Simulation summary

Calculations on NiMn4O8 in C2/m with hybrid DFT (HSE06) yield a calculated energy gap for one spin direction of 3.49 eV.
With r2SCAN+rVV10, we obtain for KIn3Cl6 in P2_1/c an E_form of -1.45 eV per atom.